Calculated properties

## YPtP (P63/mmc)
r2SCAN+rVV10 results
magnetic moment: 0.00 μB per atom